First-principles data

Compound; Symmetry; Method; Longitudinal speed of sound in a polycrystal [km/s]; Transverse speed of sound in a polycrystal [km/s]; Elastic Debye temperature [K]
monoclinic CdHgMg2Se4; Cm; N12; 3.651; 1.773; 197.1
cubic CrGeMnV; F-43m; MACE-MPA-0 (machine-learned potential); 5.881; 3.040; 438.6
monoclinic Al8As4GaInSb6; Pm; DFT (PBEsol); 4.669; 2.574; 284.3
orthorhombic Co3Mn2Ni2Pt; Cmmm; r2SCAN meta-GGA; 5.034; 2.590; 375.1
monoclinic Ac2As3Li6P; Cm; DFT (PBEsol); 4.442; 2.726; 332.7
cubic GaMgNiRu; F-43m; MACE-MPA-0 (machine-learned potential); 5.301; 2.796; 388.1
monoclinic Br2Cl4KMgSb; C2; DFT (PBEsol); 2.781; 1.386; 147.7
monoclinic CGe2Si2Sn3; Cm; PET-MAD-S 1.6 (machine-learned potential); 5.092; 2.910; 340.4